Simulation summary

Se-substituted BP (F-43m, P-site dopant fraction 3.12%, dopant concentration 1.3×10²¹ cm⁻³), periodic neutral impurities, r2SCAN lattice of the undoped host, spin-orbit coupling neglected; HSE06 on r²SCAN geometries (remark: not checked against measurements); band velocity relative to the undoped band's (corrected for the array's band folding, at the Fermi surface): 0.96; spectral weight kept by the unfolded band (at the Fermi surface): 85 %; share of the band on Se (at the Fermi surface): 4.9 %; share of the band on the replaced atom before doping (at the Fermi surface): 1.9 %
AlSb (F-43m) with Mg on 3.12% of the Al sites (5.4×10²⁰ cm⁻³), periodic array of neutral dopants, at the undoped r2SCAN+rVV10 lattice, no spin-orbit coupling; HSE06 on r²SCAN geometries (remark: not checked against measurements); band velocity relative to the undoped band's (corrected for the array's band folding, at the Fermi surface): 0.97; spectral weight kept by the unfolded band (at the Fermi surface): 91 %; share of the band on Mg (at the Fermi surface): 0.6 %; share of the band on the replaced atom before doping (at the Fermi surface): 0.4 %
MoTe2 (2H polytype, P63/mmc) containing 5.4×10²⁰ Nb atoms per cm³ on 4.17% of its Mo lattice sites, bulk layered material, ordered neutral dopants, lattice constants fixed at pristine r2SCAN+rVV10 values, SOC neglected; LAK on r²SCAN+rVV10 geometries (remark: not checked against measurements); band velocity relative to the undoped band's (corrected for the array's band folding, at the Fermi surface): 0.94; spectral weight kept by the unfolded band (at the Fermi surface): 81 %; share of the band on Nb (at the Fermi surface): 5.3 %; share of the band on the replaced atom before doping (at the Fermi surface): 2.9 %
Si-substituted AlP (F-43m, Al-site dopant fraction 6.25%, dopant concentration 1.5×10²¹ cm⁻³), periodic neutral impurities, r2SCAN lattice of the undoped host, spin-orbit coupling neglected; r²SCAN (remark: not checked against measurements); band velocity relative to the undoped band's (corrected for the array's band folding, at the Fermi surface): 0.93; spectral weight kept by the unfolded band (at the Fermi surface): 92 %; share of the band on Si (at the Fermi surface): 9.4 %; share of the band on the replaced atom before doping (at the Fermi surface): 3.6 %
InSb (F-43m) at a substitutional Sn doping level of 4.5×10²⁰ cm⁻³ (In-site dopant fraction x = 3.12%), non-SOC calculation, ordered array of charge-neutral dopants, undoped r2SCAN+rVV10 cell parameters; TASK on r²SCAN geometries (remark: not checked against measurements); band velocity relative to the undoped band's (corrected for the array's band folding, at the Fermi surface): 1.07; spectral weight kept by the unfolded band (at the Fermi surface): 92 %; share of the band on Sn (at the Fermi surface): 8.1 %; share of the band on the replaced atom before doping (at the Fermi surface): 1.5 %
C2/m β-Ga2O3 with 2.5% Ta substitution on the Ga sublattice (9.5×10²⁰ dopants/cm³), ordered neutral dopants, site CN = 6 (O neighbors), undoped-host lattice (r2SCAN), site sym. m, w/o SOC; TASK on r²SCAN geometries (remark: not checked against measurements); band velocity relative to the undoped band's (corrected for the array's band folding, at the Fermi surface): 0.95; spectral weight kept by the unfolded band (at the Fermi surface): 89 %; share of the band on Ta (at the Fermi surface): 5.7 %; share of the band on the replaced atom before doping (at the Fermi surface): 1.3 %